cyclo[CH(O)CHCHCHCHCH]* + O* → cyclo[CCHCH(O)CHCHCH]* + OH* on Ru(0001) | rev-vdW-DF2 (remark: not checked against measurements) | ΔE_rxn (species adsorbed separately) 1.04 eV